DFT results

According to hybrid DFT (HSE06), Sb on Si's site with added H near the interface of nitrided SiO2 on the polar faces of 4H-SiC (depth 3.1 Å into 4H-SiC measured from interface 1, the (0001) Si face of 4H-SiC facing nitrided SiO₂) (remark: one site in one model; shallow levels aren't counted; its depth differs with its charge) has a lowest-formation-energy charge state with the Fermi level at the valence band edge of 4H-SiC of 2 e and a stable charge state at the CBM of 4H-SiC of 0.00 e.